tetragonal Zr4NbGe3 (space group #140), (211) surface plane
functional: r2SCAN meta-GGA
surface energy σ: 1.9 J m⁻²

monoclinic Mg4InPTe4 (space group #4)
functional: HSE06 hybrid DFT
total magnetic moment per atom: 0.0 μB/atom